Calculated properties

We ran transition-state theory on RPBE with PBEsol's prefactor on a single In adatom at a densely packed step edge of Ta(110) (remark: the same calculation in r2SCAN+rVV10 missed its lab check on barriers; only a scale, as the barrier is under 3 kT) and found that its adatom jump rate per path on the terrace at 25 °C is 1.5e+11 s⁻¹, its adatom jump rate per path on the terrace at 100 °C is 2.4e+11 s⁻¹, its adatom jump rate per path on the terrace at 250 °C is 3.9e+11 s⁻¹ and its adatom jump rate per path on the terrace at 400 °C is 5.1e+11 s⁻¹.